rVV10 run on Zr2WTiTe8 (C2/m), sheet, 2-layer stack finished: mean distance to the nearest neighbour = 2.824 Å, height between the outermost atoms = 10.50 Å, mean spacing of the layers = 6.781 Å
r²SCAN run on YIrSi (Pnma), (010) surface plane, thickness t = 4.2 Å finished: mean distance to the nearest neighbour = 2.476 Å, distance between the film's outermost nuclei = 2.490 Å, shortest distance between two atoms = 2.310 Å
r²SCAN run on Ba2YS3 (P-3m1), (11-20) surface plane, thickness t = 12.5 Å finished: mean distance to the nearest neighbour = 2.902 Å, distance between the film's outermost nuclei = 10.98 Å, shortest distance between two atoms = 2.624 Å
r²SCAN run on Au2SbTe (R-3m), (11-20) surface plane, thickness t = 4.0 Å finished: mean distance to the nearest neighbour = 2.645 Å, distance between the film's outermost nuclei = 2.799 Å, shortest distance between two atoms = 2.620 Å
rev-vdW-DF2 run on CuBr2 (C2/m), sheet, 2 layers finished: mean distance to the nearest neighbour = 2.418 Å, height between the outermost atoms = 8.904 Å, mean spacing of the layers = 5.936 Å
r²SCAN run on MgTi2Ga2 (P4/mbm), (100) surface plane, thickness t = 10.4 Å finished: mean distance to the nearest neighbour = 2.618 Å, distance between the film's outermost nuclei = 9.020 Å, shortest distance between two atoms = 2.483 Å
r²SCAN run on La2PdAs (Cmcm), (001) surface plane, thickness t = 6.5 Å finished: mean distance to the nearest neighbour = 2.902 Å, distance between the film's outermost nuclei = 4.458 Å, shortest distance between two atoms = 2.825 Å
r²SCAN run on Mg4La2PtAg (Amm2), (010) surface, 4.4 Å film finished: mean distance to the nearest neighbour = 2.717 Å, distance between the film's outermost nuclei = 2.945 Å, shortest distance between two atoms = 2.608 Å
r²SCAN run on Mg4Pd2GaAl (P-6m2), (11-20) surface plane, thickness t = 4.4 Å finished: mean distance to the nearest neighbour = 2.617 Å, distance between the film's outermost nuclei = 2.478 Å, shortest distance between two atoms = 2.408 Å
r²SCAN run on AuPd2InSn2 (P-3m1), (11-20) surface plane, thickness t = 4.6 Å finished: mean distance to the nearest neighbour = 2.713 Å, distance between the film's outermost nuclei = 3.243 Å, shortest distance between two atoms = 2.684 Å
r²SCAN run on Hf2VN3 (P-3m1), (10-10) surface plane, thickness t = 5.4 Å (remark: doubtful) finished: mean distance to the nearest neighbour = 2.015 Å, distance between the film's outermost nuclei = 4.216 Å, shortest distance between two atoms = 1.845 Å
HSE06 run on CdCo2F6 (P-31m), (10-10) surface plane, thickness t = 13.4 Å finished: mean distance to the nearest neighbour = 2.018 Å, distance between the film's outermost nuclei = 12.51 Å, shortest distance between two atoms = 1.895 Å
r²SCAN run on TaRuO4 (I4_1md), (100) surface plane, thickness t = 10.2 Å finished: mean distance to the nearest neighbour = 1.929 Å, distance between the film's outermost nuclei = 9.421 Å, shortest distance between two atoms = 1.842 Å
HSE06 run on CsSnFBr2 (P21/m), (010) surface, 6.6 Å film finished: mean distance to the nearest neighbour = 2.571 Å, distance between the film's outermost nuclei = 6.274 Å, shortest distance between two atoms = 2.014 Å
r²SCAN run on V3Ru2Fe2 (R-3m), (0001) surface plane, thickness t = 17.7 Å (remark: doubtful) finished: mean distance to the nearest neighbour = 2.505 Å, distance between the film's outermost nuclei = 16.91 Å, shortest distance between two atoms = 2.366 Å
r²SCAN run on Y6GaSb2 (P-62m), (10-10) surface plane, thickness t = 14.1 Å finished: mean distance to the nearest neighbour = 3.052 Å, distance between the film's outermost nuclei = 12.19 Å, shortest distance between two atoms = 2.947 Å
PBEsol run on UPtGe (Imm2), (100) surface plane, thickness t = 8.7 Å finished: mean distance to the nearest neighbour = 2.643 Å, distance between the film's outermost nuclei = 7.038 Å, shortest distance between two atoms = 2.485 Å
r²SCAN run on CaMg4La5 (P4/mmm), (110) surface, 5.6 Å film finished: mean distance to the nearest neighbour = 3.339 Å, distance between the film's outermost nuclei = 3.862 Å, shortest distance between two atoms = 3.270 Å
PBEsol run on LaAu2, (110) film, thickness ≈ 8 Å, Cu substituted for the outermost Au finished: mean distance to the nearest neighbour = 2.722 Å, height between the outermost atoms = 6.400 Å, distance from a replaced site to the nearest atom of the rest of the film = 2.533 Å
PBEsol run on Sc3RuPt2, (10-10) film, thickness ≈ 12 Å, indexed as {211} in the underlying cubic cell, Cu substituted for the outermost Pt finished: mean distance to the nearest neighbour = 2.678 Å, height between the outermost atoms = 10.37 Å, distance from a replaced site to the nearest atom of the rest of the film = 2.574 Å
PBEsol run on Au4Cu (I4/m), (100) surface, 9.6 Å film finished: mean distance to the nearest neighbour = 2.704 Å, distance between the film's outermost nuclei = 8.748 Å, shortest distance between two atoms = 2.652 Å
r²SCAN run on BaGa3 (P6_3/mmc), (10-11) surface plane, thickness t = 7.3 Å finished: mean distance to the nearest neighbour = 2.814 Å, distance between the film's outermost nuclei = 5.978 Å, shortest distance between two atoms = 2.593 Å
PBEsol run on Ta2S3, (110) film, thickness ≈ 11 Å, V substituted for the outermost Ta finished: mean distance to the nearest neighbour = 2.353 Å, height between the outermost atoms = 10.33 Å, distance from a replaced site to the nearest atom of the rest of the film = 2.149 Å
r²SCAN run on HfTi2N2 (Immm), (010) surface, 6.1 Å film finished: mean distance to the nearest neighbour = 2.077 Å, distance between the film's outermost nuclei = 4.353 Å, shortest distance between two atoms = 1.990 Å